First-principles data

* HNMe2 adsorbed on hydroxylated α-Al2O3(1-102), with 4.1 terminal OH and 4.1 bridging OH per nm², coverage 0.82 per nm², intact: r2SCAN+rVV10 (remark: not checked against measurements) adsorption energy (negative if bound) -1.64 eV
* AsH3 adsorbed on fluorinated rutile TiO2(110), with 5.2 terminal F and 5.2 bridging F per nm², coverage 0.87 per nm², intact: RPBE-D3//r2SCAN+rVV10 (remark: not checked against measurements; depends on the slab's thickness; the surface is metastable, as it has a lower form) adsorption energy (negative if bound) -0.22 eV
* AlMe2(OiPr) adsorbed on hydroxylated monoclinic HfO2(001), with 7.6 bridging OH per nm², molecular adsorption, coverage 0.95 nm⁻²: ωB97M-V//r2SCAN+rVV10 (remark: not checked against measurements; counts from the monomer, though the vapour can be largely dimers) adsorption energy (negative if bound) -2.90 eV
* O3 on Ir(211) in the presence of preadsorbed acac (1.6 ligands/nm²), 1.82 nm² cell, acac: acetylacetonate: rev-vdW-DF2 (remark: this method missed its lab check on clean surfaces; includes a transfer of charge that depends on the cell, and is probably overstated; an adsorbed state may be short-lived; only a state on top of the layer, and a chemisorbed one may have been missed; it may split as it lands; the layer has a lower arrangement that the search missed; the search may have missed a lower arrangement of the layer) adsorption energy (negative if bound) -0.79 eV
* Rh(CH2CHCH2)(CO)2 on CH2CHCH2-precovered Rh(211) (1.9 CH2CHCH2/nm²), slab area 1.07 × 10⁻¹⁴ cm² per cell: RPBE//rev-vdW-DF2 (remark: the same calculation in rev-vdW-DF2 missed its lab check on clean surfaces; the layer rearranges into a higher form than its reference, and a lower one may exist) adsorption energy (negative if bound) -0.94 eV, change in adsorption energy from the clean surface (positive if weaker) 1.36 eV
* MeOH adsorbed on fluorinated wurtzite ZnO(0001), with 5.6 bridging F per nm², molecular adsorption, coverage 0.92 nm⁻²: ωB97M-V//r2SCAN+rVV10 (remark: not checked against measurements; the slab has an unscreened polarization field; a bond of the surface opens) adsorption energy (negative if bound) -1.16 eV
* Ni(CH2CHCH2)2* on NiSi2(111) (Si-terminated) with 7.8 H per nm² pre-adsorbed, slab area 1.15 × 10⁻¹⁴ cm² per cell: optB88-vdW//rev-vdW-DF2 (remark: the same calculation in rev-vdW-DF2 missed its lab check on clean surfaces; the layer rearranges into a higher form than its reference, and a lower one may exist) adsorption energy (negative if bound) -1.53 eV, change in adsorption energy from the clean surface (positive if weaker) 1.46 eV
* trifluoroacetylacetone (enol) adsorbed on bare monoclinic ZrO2(-111), molecular adsorption, coverage 0.75 nm⁻²: r2SCAN+rVV10 (remark: not checked against measurements; at best metastable, as a reacted form is lower in r2SCAN+rVV10) adsorption energy (negative if bound) -2.30 eV